Computed values

| compound | symmetry | case | theory | remark | result |
|---|---|---|---|---|---|
| formation of neutral [Fe(OH)₃(H₂O)₃] and H⁺ from the [Fe(OH)₂(H₂O)₄]⁺ cation in water | - | - | ωB97M-V/C-PCM//B3LYP-D4 with no outer waters and a literature proton hydration energy | the same calculation in ωB97M-V/SMD missed its lab check | pKa (25 °C) 5.0 |
| gaseous Pt(C2H4)(CO)3 | - | name: tricarbonyl(ethylene)platinum | ωB97M-V//ωB97X-D3(BJ) | - | Pt 5d AO contribution to the ionized MO (vertical ionization) 48 %; C 2p AO contribution to the ionized MO (vertical ionization) 27 %; C 2s AO contribution to the ionized MO (vertical ionization) 11 %; O 2p AO contribution to the ionized MO (vertical ionization) 9 %; ionized-orbital character not attributable to occupied free-atom shells (vertical ionization) 5 %; hole-orbital RMS radius (vertical ionisation) 1.8 Å |
| surface-hydroxylated hexagonal La₂O₃(0001) with a rearranged, OH-bearing structure, after replacement of 0.8 × 10¹⁴ OH/cm² with F | - | periodic surface cell, 1.20 nm² in area | r2SCAN+rVV10 | - | number of severed backbonds in the slab cell 0.0 |
| amorphous InGaZnO4 of low density (5.24 g/cm³) | - | O atom (bonded to 1 Ga and 3 Zn; 2.97 Å from the defect) at an O vacancy holding one H (charge -1; as H on metal; the missing O was bonded to 2 Ga and 1 Zn; nearest metals Ga at 1.8 Å, Ga at 1.9 Å, Zn at 2.4 Å, Zn at 3.1 Å and Zn at 3.3 Å) | HSE06 on r2SCAN geometries | such values missed their lab check; a learned potential made the glass; metals trap two of the electrons, and in HSE06 such forms are almost never as stable as charge +1 | C_Q(¹⁷O) 2.23 MHz |
| tetragonal (P42/nmc) ZrO₂ co-doped with Al on 12.5% and Ti on 6.25% of the cation sites, with compensating vacancies on 3.12% of the O sites | - | relaxed lattice parameters and positions (zero stress), one Zr₂₆Al₄Ti₂O₆₂ SQS, no configurational averaging | r2SCAN+rVV10 | not checked against measurements; the tetragonal cell is distorted, and is tetragonal only on average | mean optical dielectric constant 4.83 |
| gaseous AlMe2Cl⁺ | - | doublet, cation of: chlorodimethylaluminium (DMAC) | ωB97X-D3(BJ) | - | vibrational zero-point energy 1.936 eV |
| gas-phase reaction MgCl(OtBu) → MgCl + OtBu | - | - | PBE0-D3(BJ) | - | Mg-L bond length in the reactant (L = leaving ligand, bound through O) 1.751 Å; total Wiberg-Mayer bond order to the dissociating ligand 0.31; relaxed force constant of the bond that breaks 378 N/m; Bader charge of the leaving ligand in the reactant -0.88 e; vertical electronic dissociation energy (unrelaxed fragments) 385 kJ mol⁻¹ |
| Pt | Fm3̄m, #225 | Cl–vacancy complex, Cl coordinated by 9 Pt | DFT (r2SCAN) | run without spin, though r2SCAN would give the crystal moments | lowest of the three local vibrational mode energies of Cl (host atoms fixed) 23 meV; Cl vibrational energy ħω (middle of three modes, frozen host lattice) 23 meV; vibrational quantum hν of Cl in a rigid host (stiffest of three modes) 27 meV |
| amorphous indium gallium zinc oxide with an atomic ratio of In:Ga:Zn = 3:2:1 | - | Ga atom (bonded to 4 O; to 5 O without the defect; 2.13 Å from the defect) at an O vacancy (charge 0; the missing O was bonded to 2 In and 2 Ga; nearest metals In at 2.1 Å, In at 2.1 Å, Ga at 2.1 Å, Ga at 2.4 Å and In at 3.5 Å) | DFT (r2SCAN) | such values missed their lab check; a learned potential made the glass | ⁷¹Ga QCC (C_Q) 10.2 MHz; asymmetry parameter of the nuclear quadrupole interaction 0.50 |
| (2×2)-O_hcp/Ru(0001) at θ_O = 0.25 | - | Cl atom (bonded to Mo, and to Ru of the surface; one of 2 alike) of intact adsorbed MoCl5, coverage = 0.99/nm2 | PBEsol ΔSCF on r2SCAN+rVV10 geometries | not checked against measurements; at best metastable, as a reacted form is lower | BE(Cl 2p3/2) + Φ(adsorbate-free surface) − BE(Cl 2p3/2, Cl bonded to H in HCl gas) -3.78 eV |
| amorphous indium gallium zinc oxide with an atomic ratio of In:Ga:Zn = 10:1:1 | - | O atom (bonded to 4 In; 3.42 Å from the defect) at interstitial H (charge +1; as a hydroxyl; nearest metals In at 2.5 Å, In at 2.7 Å, Ga at 2.7 Å, In at 2.8 Å and In at 2.9 Å) | LAK on r2SCAN geometries | such values missed their lab check; a learned potential made the glass; includes a lasting rearrangement of the glass | C_Q(¹⁷O) 1.44 MHz |
| dissociation of adsorbed SiClCH₃ into adsorbed CH₃ and SiCl on the Si-terminated NbSi₂(101̄2) surface | - | - | optB88-vdW//rev-vdW-DF2 | not checked against measurements | reaction energy for separately adsorbed reactants and products -0.42 eV |
| HexSH adsorbed on amorphous SiO2 with 4.1 OH per nm² | - | molecularly adsorbed at 0.69 per nm² | r2SCAN+rVV10 | one small patch, and a learned potential made the glass; the surface is metastable, as it has a lower form | shortest O-H···S hydrogen bond length, from surface H to acceptor S 2.22 Å; largest S-C bond length change upon adsorption 0.011 Å |
| free-standing (100) slab of antipolar orthorhombic (Pbca) Hf₀.₅Zr₀.₅O₂ with 6 cation layers | - | layered order with alternate Hf and Zr planes, 10.0 × 5.2 × 5.1 Å reference cell for indices, -3% biaxial lattice strain, no surface passivation | HSE06 on r2SCAN+rVV10 geometries | not checked against measurements; it may have no barrier to the lower form; only metastable; the k-mesh can miss a band edge | electron affinity (EA) based on the bulk conduction band edge, averaged over the top and bottom surfaces 3.20 eV |
| Cu2O | Pn-3m | interstitial Cr | hybrid DFT (HSE06) | the guest may have taken a host atom's site | nearest-neighbor Cr-O distance (charge state +2) 1.91 Å; nearest-neighbor Cr-O distance (charge state +1) 1.93 Å |
| clean C54-TiSi₂(001) | - | Cl atom (bonded to Ti of the surface; one of 2 alike) of reacted Cl2 (split into 2 × Cl (on Ti)), coverage = 0.64/nm2 | r2SCAN+rVV10 | the thin slab distorts; the surface is metastable, as it has a lower form; other products may be lower | Cl(adsorbate)-Ti(surface) bond distance 2.26 Å; perpendicular height above the outermost heavy atom of the adsorbate-free substrate 2.4 Å |
| am-Al₂O₃ with a surface OH concentration of 7.2 per nm² | - | C atom (bonded to 3 H and O; one of 4 alike) of intact adsorbed Hf(OMe)4, coverage = 0.90/nm2 | r2SCAN on r2SCAN+rVV10 geometries | one small patch, and a learned potential made the glass; the surface is metastable, as it has a lower form; partly dissociated, with a bond stretched by over 18%; a bond of the surface opens | ground-state QTAIM charge of C 0.52 e; net Bader charge of the core-ionized carbon atom, core-hole charge included -0.55 e; change in adsorbate Bader electron population from the ground state to the core-hole state (overestimates electron transfer) 0.15; full span of initial-state C 1s XPS shifts within the set of like atoms (highest − lowest) 0.49 eV |
| Mg_Al at the 180° domain wall parallel to (213̄0) in hexagonal wurtzite AlN | - | IDB*, kink density 1 per 2.5 cells, wall displacement via kink migration, charge -1, wall coverage one defect per 123 Å² | PBEsol on r2SCAN+rVV10 geometries | not checked against measurements | pristine-wall migration barrier for the same area of wall 1.397 eV |
| cubic BN | - | P interstitial defect (Pᵢ), net charge +1 e | DFT (r2SCAN) | - | phosphorus–nitrogen distance for the 2 closest nitrogen neighbors 1.68 Å; spring constant along the P–N axis for each of the 2 nearest N atoms 17.8 eV/Å²; P–N distance (3rd nearest N atom) 1.76 Å; P–N stretching force constant for the 3rd nearest N atom 10.0 eV/Å²; separation between phosphorus and its 4th closest neighboring nitrogen atom 1.88 Å; bond-stretching force constant k between P and its 4th closest N atom 0.6 eV/Å² |
| gas-phase reaction W(C6H6)(CO)3 → W(C6H6)(CO)2 + CO | - | - | a collision-limit estimate on r2SCAN-D4//PBE0-D3(BJ) | not checked against measurements; a ground state's spin is unsure | upper-limit estimate of log10(k_∞ / s⁻¹) at T = 200 °C -12.4; upper-limit estimate of log10(k_∞ / s⁻¹) at T = 300 °C -7.1; upper-limit estimate of log10(k_∞ / s⁻¹) at T = 400 °C -3.3 |
| wz-AlN:Mg,Ti with 4.17% Mg and 4.17% Ti as percentages of all cation sites | - | unstressed, one Al₄₄Mg₂Ti₂N₄₈ SQS, +P to −P along the lowest unconstrained path located, 48 f.u. switched | HSE06 on r2SCAN+rVV10 geometries | not checked against measurements | polarisation switching barrier 85.1 meV per formula unit |
| InP(001)-2×2:H | - | reaction Ga(C2H5)3(g) + H* → Ga(C2H5)2* + C2H6(g) (exchange with a surface group; the molecule's C atom bonds to the surface group's H atom, and the rest of the molecule stays on the surface) at a surface P atom, 1 H/dimer, cell area 1.39 nm² | RPBE//r2SCAN+rVV10 | not checked against measurements | pre-reaction adsorption energy, negative when bound 0.19 eV; reaction energy after desorption of the gaseous product, relative to the separated reactants -1.03 eV; reaction energy from separated reactants to adsorbed products, before desorption -0.34 eV |
| scission of CH₃NH₂* into CH₂NH₂* and H* on the (100) face of the δ phase of Ni₂Si terminated by Ni (axes b < a < c) | - | - | r2SCAN+rVV10//rev-vdW-DF2 | the same calculation in rev-vdW-DF2 missed its lab check | activation energy from the adsorbed reactant 1.02 eV; E_TS − E(gas-phase reactant) -0.56 eV |
| reaction Co(acac)3(g) + 13/2 SiH2Cl2(g) → CoSi2(s) + 9/2 SiCl2(g) + 9/2 C2H2(g) + 6 CO(g) + 21/2 H2(g) + 4 HCl(g) | - | acac: acetylacetonate | RPBE//rev-vdW-DF2 | this method missed its lab check, putting depositions too far uphill | reaction energy from total electronic energies 25.21 eV; free energy of reaction, ΔG_r, at 200 °C and a partial pressure of 1 bar for each gas 7.52 eV; free energy of reaction, ΔG_r, at 300 °C and a partial pressure of 1 bar for each gas 4.38 eV; free energy of reaction, ΔG_r, at 400 °C and a partial pressure of 1 bar for each gas 1.22 eV |
| adsorbate-free Mo (110) facet | - | F atom (bonded to 3 Mo of the surface) of the adsorbed product of the step WF5* → WF4* + F* (earlier: WF6 dissociates at its bond to F), coverage = 0.89/nm2 | r2SCAN ΔSCF on r2SCAN+rVV10 geometries | not checked against measurements; the product may have lower forms | BE(F 1s) + Φ(adsorbate-free surface) − BE(F 1s, F bonded to W in WF₆ gas) -4.11 eV; F 1s XPS shift due to initial-state effects, relative to W-bound F in WF₆ vapor, after adding the work function of the surface without adsorbate -0.90 eV; final-state contribution to the F 1s core-level shift relative to F bonded to W in gas-phase WF₆, with the work function of the adsorbate-free surface added -3.21 eV |
| prereaction complex for gas-phase formation of Zn(NH₂NH)(CH₃) and CH₄ from Zn(CH₃)₂ and N₂H₄ by protonolysis | - | spin-zero state | ωB97X-D3(BJ) | - | r(H–C) for the bond made in the reaction 2.55 Å; H-C MBO (bond formed on reaction) 0.03 |
| dissociation of adsorbed OSiO into adsorbed SiO and O on the Co/Si-terminated CoSi(100) surface | - | - | r2SCAN+rVV10//rev-vdW-DF2 | the same calculation in rev-vdW-DF2 missed its lab check; the slab's lower magnetic state isn't used | activation energy from the adsorbed reactant 0.96 eV |
| Si(100)-(2×1) with two H atoms per dimer, one at each end | - | C atom (in C2H4O2; bonded to 2 O and C, and to Si of the surface) of reacted acetic acid (inserted into a surface Si-Si bond), coverage = 0.85/nm2 | HSE06 ΔSCF on r2SCAN+rVV10 geometries | other products may be lower | C 1s BE (vs. E_vac of the adsorbate-free surface, one-point calibration to experiment) 292.06 eV |
| a-Si₃N₄ with an areal density of 4.3 per nm² for NH₂ and 4.3 per nm² for NH | - | reaction N-H* + MoO2Cl2 → N-MoO2Cl* + HCl at a full inhibitor layer of 1,2-ethanedithiol (bound by ethanedithiol + NH2* → C2H5S2* + NH3; 3.4 per nm²), less one molecule per cell,, supercell area 1.16 nm², p_gas = 10 Pa | transition-state theory on ωB97M-V//r2SCAN+rVV10 | not checked against measurements; an unconfirmed saddle; its edge-sharing tetrahedra may be unusually reactive; one patch of a glass that a learned potential made; the reference layer relaxed to a lower form; the slab has a lower form; with estimated vibrations | decadic logarithm of the rate coefficient in s⁻¹ for reaction out of the adsorbed state at 400 °C 5.9 |
| MeSO3H adsorbed on bare TiN(100) | - | coverage 0.86 per nm², reacted: split into CH3SO2 (on Ti) and OH (on Ti), 1 S-O bond opened | rev-vdW-DF2 | the same calculation in r2SCAN+rVV10 missed its lab check; other products may be lower | reactive adsorption energy E_ads vs. gas-phase adsorbate (more negative = stronger binding) -3.79 eV |
| self-trapped-hole peroxide center with net charge +2 in amorphous In-Ga mixed oxide ([In]:[Ga] = 2:1) | - | - | DD-PBE0 | a learned potential made the glass; not checked against measurements, and a related check on crystals missed | standard deviation of the (+2/0) charge transition level across sites at the top of the valence band 0.12 eV; standard deviation of the (+2/0) charge transition level above the VBM, across sites at the top of the valence band 0.06 eV |
| the reaction ScCp2Cl(g) + 2 [AlI3]2(g) + 7 H2(g) → Al3Sc(s) + AlCl(g) + 2 CpH(g) + 12 HI(g) | - | - | optB88-vdW//rev-vdW-DF2 | this method missed its lab check, putting depositions too far uphill | reaction energy from total electronic energies 16.62 eV; free energy of reaction, ΔG_r, at 200 °C and a partial pressure of 1 bar for each gas 12.50 eV; free energy of reaction, ΔG_r, at 300 °C and a partial pressure of 1 bar for each gas 11.72 eV; free energy of reaction, ΔG_r, at 400 °C and a partial pressure of 1 bar for each gas 10.97 eV |